DFT results

When NbZrP2 in R3m is calculated with r²SCAN, the enthalpy of formation is -1.20 eV/atom.
When CuNiYMg in F-43m is calculated with HSE06 (remark: doubtful: it includes the strain energy of another functional's geometry), the enthalpy of formation is -0.21 eV/atom.
We ran optB88-vdW on Al7P2As3Sb2 in R3m (remark: doubtful: it includes the strain energy of another functional's geometry) and found that its enthalpy of formation is -0.48 eV/atom.
When Ta2SiC in R-3m is calculated with r²SCAN, the enthalpy of formation is -0.40 eV/atom.
We ran MS2 on TiTaC2 in P4mm (remark: doubtful: it includes the strain energy of another functional's geometry) and found that its enthalpy of formation is -0.80 eV/atom.
We ran PET-OMat-S (machine-learned potential) on InAuTi in P63/mmc and found that its enthalpy of formation is -0.26 eV/atom.
We ran PBEsol on Sn4AuCuMg2Ba4 in Imm2 and found that its enthalpy of formation is -0.52 eV/atom.
We ran MACE-MPA-0 (machine-learned potential) on defect chalcopyrite CdGa2S4 in I-4 and found that its enthalpy of formation is -0.70 eV/atom.
When HfNiSi2 in Pmn21 is calculated with AM05, the enthalpy of formation is -0.70 eV/atom.
When Sn3AuSr in I4mm is calculated with PET-OMAD-S (machine-learned potential), the enthalpy of formation is -0.47 eV/atom.
We ran HSE06 on Ba3Ca in P4/mmm (remark: doubtful: it includes the strain energy of another functional's geometry) and found that its enthalpy of formation is 0.02 eV/atom.
We ran WC on magnesium boron nitride (Mg3BN3) in P4/mmm (remark: doubtful: it includes the strain energy of another functional's geometry) and found that its enthalpy of formation is -0.88 eV/atom.
We ran SCAN+rVV10 on InB3P3As in P3m1 and found that its enthalpy of formation is -0.08 eV/atom.
When ZnCdBe2Te4 in P3m1 is calculated with AM05 (remark: doubtful: it includes the strain energy of another functional's geometry), the enthalpy of formation is -0.30 eV/atom.
We ran r²SCAN on Nb4Zr2C3 in P-3m1 and found that its enthalpy of formation is -0.62 eV/atom.
We ran r2SCAN+rVV10 on Au4Fr4SeS3 in Imm2 and found that its enthalpy of formation is -0.87 eV/atom.